{"formula": "aqueous [In(C3H4N2)2(H2O)4]³⁺", "case": "octahedral, singlet, ligand bound by 2 ring N, protonated at ring N ×2; ligand, in any protonation state: imidazole", "xc": "B3LYP-D4/C-PCM with no outer waters", "bond distance from In to the endocyclic N atom of the ligand [Å]": 2.165, "distance from In to the nearest coordinated water oxygen [Å]": 2.253, "length of the longest indium–water bond [Å]": 2.260}
{"formula": "[In(C7H3NO4)(H2O)4]+ (solvent: water)", "case": "pentagonal bipyramidal, singlet, ligand bound by 2 carboxyl O and 1 ring N; ligand, in any protonation state: dipicolinate", "xc": "B3LYP-D4/C-PCM with no outer waters", "bond distance from In to the endocyclic N atom of the ligand [Å]": 2.243, "d(In–O_carboxyl) [Å]": 2.263, "distance from In to the nearest coordinated water oxygen [Å]": 2.233, "length of the longest indium–water bond [Å]": 2.288}
{"formula": "aqueous species In(C6H4N3)(H2O)6²⁺", "case": "pentagonal bipyramidal, singlet, ligand bound by 1 ring N; ligand, in any protonation state: benzotriazole", "xc": "B3LYP-D4/C-PCM with no outer waters", "bond distance from In to the endocyclic N atom of the ligand [Å]": 2.149, "distance from In to the nearest coordinated water oxygen [Å]": 2.200, "length of the longest indium–water bond [Å]": 2.352}
{"formula": "aqueous [In(C2H4N4)(OH)(H2O)4]²⁺", "case": "octahedral, singlet, ligand bound by 1 ring N, protonated at ring N; ligand, in any protonation state: 3-amino-1,2,4-triazole", "xc": "B3LYP-D4/C-PCM with no outer waters", "bond distance from In to the endocyclic N atom of the ligand [Å]": 2.196, "bond distance between indium and the hydroxyl oxygen [Å]": 2.064, "distance from In to the nearest coordinated water oxygen [Å]": 2.254, "length of the longest indium–water bond [Å]": 2.266}
{"formula": "aqueous species In(CH3N5)(OH)(H2O)4²⁺", "case": "octahedral, singlet, ligand bound by 1 ring N, protonated at ring N; ligand, in any protonation state: 5-aminotetrazolate", "xc": "B3LYP-D4/C-PCM with no outer waters", "bond distance from In to the endocyclic N atom of the ligand [Å]": 2.227, "bond distance between indium and the hydroxyl oxygen [Å]": 2.064, "distance from In to the nearest coordinated water oxygen [Å]": 2.244, "length of the longest indium–water bond [Å]": 2.251}